| formula | functional | result |
|---|---|---|
| Co(CH2CHCH2)(CO)3 on the Al/Co-terminated (110) surface of CoAl | rev-vdW-DF2 | longest C-H bond length in the adsorbate 1.17 Å; longest C-O bond length in the adsorbate 1.16 Å |
| Ti(CH2)(CH3)(ads) on TiSi(210) (Si-term., b < c < a) | rev-vdW-DF2 | longest C-H bond length in the adsorbate 1.16 Å |